Calculated properties

DFT (r2SCAN) gives a vacancy of Hf in HfO2 (space group Pca21) (net spin 0 μB at charge -2 and 1 μB at charge -3, in a metastable form at charge -2) (remark: a lower electronic state was found; one charge is never the lowest (negative U); from an extrapolated curve; such values missed their lab check) a Franck–Condon shift dFC in charge state -3, from the geometry of charge state -2 of 3.80 eV and a dimensionless Huang–Rhys coupling constant S for the defect relaxing in charge state -3 from its charge -2 geometry of 130.